a-Si0.62Al0.22Ca0.16O1.73 was studied in r2SCAN+rVV10 (remark: a learned potential made the glass), where its gravimetric density equals 2.594 g/cm³, its Young's modulus (Y) equals 80.3 GPa, its avg. CN of cations equals 4.43, its mean bond length ⟨d⟩ equals 1.844 angstrom and its energy of formation from the elements equals -3.10 eV per atom.

Within r2SCAN+rVV10, amorphous Nb59Ti41 oxide (remark: a learned potential made the glass) is found to have a gravimetric density of 4.168 g/cm³, a Young's modulus (Y) of 73.4 GPa, an avg. CN of cations of 5.51, a mean bond length ⟨d⟩ of 1.933 angstrom and an energy of formation from the elements of -3.00 eV per atom.

amorphous In55Hf29Sn16 oxide was studied in r2SCAN+rVV10 (remark: a learned potential made the glass), where its gravimetric density equals 7.594 g/cm³, its Young's modulus (Y) equals 124 GPa, its avg. CN of cations equals 5.90, its mean bond length ⟨d⟩ equals 2.126 angstrom and its energy of formation from the elements equals -2.38 eV per atom.

a-Ge48S6Se46 was studied in r2SCAN+rVV10 (remark: a learned potential made the glass), where its gravimetric density equals 4.599 g/cm³, its Young's modulus (Y) equals 29.3 GPa, its average CN equals 2.96, its mean bond length ⟨d⟩ equals 2.470 angstrom and its energy of formation from the elements equals -0.139 eV per atom.

a-Si0.5B0.39Mg0.11O1.695 was studied in r2SCAN+rVV10 (remark: a learned potential made the glass), where its gravimetric density equals 2.128 g/cm³, its Young's modulus (Y) equals 47.6 GPa, its avg. CN of cations equals 3.67, its mean bond length ⟨d⟩ equals 1.593 angstrom and its energy of formation from the elements equals -2.79 eV per atom.

a-As23Se70Si7 was studied in r2SCAN+rVV10 (remark: a learned potential made the glass), where its gravimetric density equals 4.151 g/cm³, its Young's modulus (Y) equals 14.1 GPa, its average CN equals 2.37, its mean bond length ⟨d⟩ equals 2.384 angstrom and its energy of formation from the elements equals -0.0872 eV per atom.

Within r2SCAN+rVV10, amorphous Sb49Se51 (remark: a learned potential made the glass) is found to have a gravimetric density of 5.405 g/cm³, a Young's modulus (Y) of 21.3 GPa, an average CN of 2.64, a mean bond length ⟨d⟩ of 2.699 angstrom and an energy of formation from the elements of -0.132 eV per atom.

amorphous Hf90Al10 oxynitride with 45% N was studied in r2SCAN+rVV10 (remark: a learned potential made the glass), where its gravimetric density equals 9.443 g/cm³, its Young's modulus (Y) equals 162 GPa, its avg. CN of cations equals 5.73, its mean bond length ⟨d⟩ equals 2.111 angstrom and its energy of formation from the elements equals -2.73 eV per atom.

a-As29Se71 was studied in r2SCAN+rVV10 (remark: a learned potential made the glass), where its gravimetric density equals 4.345 g/cm³, its Young's modulus (Y) equals 14.1 GPa, its average CN equals 2.29, its mean bond length ⟨d⟩ equals 2.410 angstrom and its energy of formation from the elements equals 0.00249 eV per atom.

a-Te0.9Si0.1 was studied in r2SCAN+rVV10 (remark: a learned potential made the glass), where its gravimetric density equals 5.342 g/cm³, its Young's modulus (Y) equals 17.9 GPa, its mean bond length ⟨d⟩ equals 2.731 angstrom and its energy of formation from the elements equals 0.0931 eV per atom.

amorphous Sb29Ge14Se44Te13 was studied in r2SCAN+rVV10 (remark: a learned potential made the glass), where its gravimetric density equals 5.172 g/cm³, its Young's modulus (Y) equals 20.5 GPa, its average CN equals 2.68, its mean bond length ⟨d⟩ equals 2.628 angstrom and its energy of formation from the elements equals -0.124 eV per atom.

a-Ge16Se72Sn12 was studied in r2SCAN+rVV10 (remark: a learned potential made the glass), where its gravimetric density equals 4.407 g/cm³, its Young's modulus (Y) equals 16.2 GPa, its average CN equals 2.57, its mean bond length ⟨d⟩ equals 2.447 angstrom and its energy of formation from the elements equals -0.197 eV per atom.

Within r2SCAN+rVV10, a-Ta0.52Ge0.26Ti0.22O2.26 (remark: a learned potential made the glass) is found to have a gravimetric density of 6.022 g/cm³, a Young's modulus (Y) of 87.2 GPa, an avg. CN of cations of 5.20, a mean bond length ⟨d⟩ of 1.902 angstrom and an energy of formation from the elements of -2.76 eV per atom.

a-Al0.37Si0.34Zr0.15B0.14OxNy (N/(N+O) = 0.33) was studied in r2SCAN+rVV10 (remark: a learned potential made the glass), where its gravimetric density equals 3.225 g/cm³, its Young's modulus (Y) equals 136 GPa, its avg. CN of cations equals 4.26, its mean bond length ⟨d⟩ equals 1.810 angstrom and its energy of formation from the elements equals -2.42 eV per atom.

Within r2SCAN+rVV10, a-Sn0.68In0.16Zn0.16O1.76 (remark: a learned potential made the glass) is found to have a gravimetric density of 6.506 g/cm³, a Young's modulus (Y) of 118 GPa, an avg. CN of cations of 5.68, a mean bond length ⟨d⟩ of 2.078 angstrom and an energy of formation from the elements of -1.74 eV per atom.

a-In0.61Ga0.32Zn0.07O1.465 was studied in r2SCAN+rVV10 (remark: a learned potential made the glass), where its gravimetric density equals 6.305 g/cm³, its Young's modulus (Y) equals 106 GPa, its avg. CN of cations equals 5.17, its mean bond length ⟨d⟩ equals 2.070 angstrom and its energy of formation from the elements equals -1.84 eV per atom.

amorphous Si57B33Al10 oxynitride with 16% N was studied in r2SCAN+rVV10 (remark: a learned potential made the glass), where its gravimetric density equals 2.159 g/cm³, its Young's modulus (Y) equals 63.8 GPa, its avg. CN of cations equals 3.65, its mean bond length ⟨d⟩ equals 1.589 angstrom and its energy of formation from the elements equals -2.49 eV per atom.

Within r2SCAN+rVV10, a-Hf0.86Y0.14OxNy (N/(N+O) = 0.5) (remark: a learned potential made the glass) is found to have a gravimetric density of 9.346 g/cm³, a Young's modulus (Y) of 160 GPa, an avg. CN of cations of 5.86, a mean bond length ⟨d⟩ of 2.162 angstrom and an energy of formation from the elements of -2.71 eV per atom.

Within DFT-r2SCAN, B20Fe33Ni47 metallic glass (remark: a learned potential made the glass) is found to have a gravimetric density of 7.906 g/cm³, an average CN of 11.9, a mean bond length ⟨d⟩ of 2.420 angstrom and an energy of formation from the elements of -0.0289 eV per atom.

a-Si18Te82 was studied in r2SCAN+rVV10 (remark: a learned potential made the glass), where its gravimetric density equals 5.052 g/cm³, its Young's modulus (Y) equals 17.5 GPa, its average CN equals 2.48, its mean bond length ⟨d⟩ equals 2.659 angstrom and its energy of formation from the elements equals 0.0615 eV per atom.

Within DFT-r2SCAN, B22Co63Mo15 metallic glass (remark: a learned potential made the glass) is found to have a gravimetric density of 8.643 g/cm³, an average CN of 12.0, a mean bond length ⟨d⟩ of 2.449 angstrom and an energy of formation from the elements of 0.0541 eV per atom.

a-Al0.8Zr0.2OxNy (N/(N+O) = 0.15) was studied in r2SCAN+rVV10 (remark: a learned potential made the glass), where its gravimetric density equals 3.725 g/cm³, its Young's modulus (Y) equals 158 GPa, its avg. CN of cations equals 4.78, its mean bond length ⟨d⟩ equals 1.901 angstrom and its energy of formation from the elements equals -2.98 eV per atom.

Within r2SCAN+rVV10, a-Sn0.44In0.39Zn0.17O1.635 (remark: a learned potential made the glass) is found to have a gravimetric density of 6.556 g/cm³, a Young's modulus (Y) of 101 GPa, an avg. CN of cations of 5.52, a mean bond length ⟨d⟩ of 2.090 angstrom and an energy of formation from the elements of -1.73 eV per atom.

a-Si0.64Al0.31Ca0.05OxNy (N/(N+O) = 0.12) was studied in r2SCAN+rVV10 (remark: a learned potential made the glass), where its gravimetric density equals 2.672 g/cm³, its Young's modulus (Y) equals 110 GPa, its avg. CN of cations equals 4.20, its mean bond length ⟨d⟩ equals 1.755 angstrom and its energy of formation from the elements equals -2.79 eV per atom.